the hexagonal ZrPtSi (10-10) surface in P63mc (d_slab = 7.3 Å) was studied in HSE06 hybrid DFT, where its work function equals 4.9 eV.
Within DFT-LDA, an ultrathin sheet of Bi2Sb2Ga2Te9 is found to have an electron affinity of 4.5 eV.
Within MACE-MPA-0 (machine-learned potential), a Zr-for-Hf substitution in tetragonal Hf2AlGe4 in P-4m2 (1 out of 8) is found to have a substitution energy of -0.3 eV.
Within GGA-PBEsol, the tetragonal LaIrSbO (100) surface in P4/nmm (d_slab = 8.4 Å) is found to have a surface energy of 1.1 J/m2.
Within r2SCAN meta-GGA, the trigonal Sc2Hf3N4 (10-10) surface in P-3m1 (d_slab = 11.0 Å) is found to have a work function of 3.8 eV.
Within r2SCAN meta-GGA, Ti4TaRu in C2/m is found to have a density of states within about 0.4 eV of the Fermi level of 1.070 states/eV per atom.
the orthorhombic Ga5NPAs3 (010) surface in Imm2 (d_slab = 7.6 Å) was studied in GGA-PBEsol, where its electron affinity equals 4.6 eV.
Within r2SCAN meta-GGA, Y5Sc3P8 in R-3m is found to have an energy of formation of -1.8 eV/atom.